{"compound": "O₆Sc₂SiZn", "space_group": "P2₁/c, no. 14", "method": "DFT (LDA)", "remark": "doubtful: it includes the strain energy of another functional's geometry", "formation enthalpy [eV/atom]": -3.3}
{"compound": "HfMoN₃Ti", "space_group": "I4mm, no. 107", "method": "MACE-MPA-0 (machine-learned potential)", "formation enthalpy [eV/atom]": -1.3}
{"compound": "ScIn3O6", "space_group": "R3", "method": "MACE-MPA-0 (machine-learned potential)", "formation enthalpy [eV/atom]": -2.2}
{"compound": "Cs₄S₃Si₃", "space_group": "Fmm2, no. 42", "method": "optB88-vdW", "remark": "doubtful: it includes the strain energy of another functional's geometry", "formation enthalpy [eV/atom]": -0.7}
{"compound": "InNbS2Se2", "space_group": "Pm", "method": "PBE+D3(BJ)", "formation enthalpy [eV/atom]": -0.6}
{"compound": "F₃MoN₃Te", "space_group": "Cm, no. 8", "method": "MS2", "remark": "doubtful: it includes the strain energy of another functional's geometry", "formation enthalpy [eV/atom]": -0.7}
{"compound": "Co₃Fe₂Ni₃", "space_group": "P4̄m2, no. 115", "method": "DFT-PBEsol", "formation enthalpy [eV/atom]": 0.0}
{"compound": "Fe2Ni5", "space_group": "R-3m", "method": "MACE-MPA-0 (machine-learned potential)", "formation enthalpy [eV/atom]": 0.0}
{"compound": "NbS₃SeSn", "space_group": "P3m1, no. 156", "method": "DFT-PBEsol", "remark": "doubtful: it includes the strain energy of another functional's geometry", "formation enthalpy [eV/atom]": -0.7}
{"compound": "Ge₅Sn₃", "space_group": "P3m1, no. 156", "method": "PET-OMat-S (machine-learned potential)", "formation enthalpy [eV/atom]": 0.1}
{"compound": "Mo₃NbTaTi", "space_group": "Cmm2, no. 35", "method": "PET-OMat-S (machine-learned potential)", "formation enthalpy [eV/atom]": -0.1}
{"compound": "Cu₄Mg₃O₇", "space_group": "R3m, no. 160", "method": "DFT-PBE", "formation enthalpy [eV/atom]": -1.4}
{"compound": "AsMnMo₄", "space_group": "P4/mcc, no. 124", "method": "DFT-PBE", "formation enthalpy [eV/atom]": 0.1}
{"compound": "Al₃AsP₂", "space_group": "P3m1, no. 156", "method": "DFT (r2SCAN)", "remark": "doubtful: it includes the strain energy of another functional's geometry", "formation enthalpy [eV/atom]": -0.7}
{"compound": "GeN₈PbSi₄", "space_group": "R3m, no. 160", "method": "PET-MAD-S 1.6 (machine-learned potential)", "formation enthalpy [eV/atom]": -0.4}
{"compound": "HfZr", "space_group": "Cmmm", "method": "DFT-PBE", "formation enthalpy [eV/atom]": 0.1}